DFT results

[r²SCAN] amorphous In-Zn mixed oxide with a molar In-to-Zn ratio of 1:2, O atom (bonded to 3 In and 1 Zn; to 3 In without the defect; 2.71 Å from the defect) at an O vacancy holding two H (charge 0; as two H on metals; the missing O was bonded to 2 In and 2 Zn; nearest metals Zn at 1.9 Å, In at 2.4 Å, Zn at 2.6 Å, In at 2.8 Å and Zn at 3.0 Å) (remark: such values missed their lab check; a learned potential made the glass; the sign means little, as η is near 1): ¹⁷O C_Q = -3.61 MHz, asymmetry ηQ of the quadrupole coupling tensor = 0.94
[r²SCAN] non-crystalline InGaZnO4, O atom (bonded to 1 In and 2 Ga; 3.49 Å from the defect) at interstitial H (charge +1; as a hydroxyl; nearest metals Ga at 2.5 Å, Ga at 2.5 Å, In at 2.8 Å, In at 2.8 Å and Ga at 3.2 Å) (remark: such values missed their lab check; a learned potential made the glass; includes a lasting rearrangement of the glass): ¹⁷O C_Q = 3.45 MHz, asymmetry ηQ of the quadrupole coupling tensor = 0.76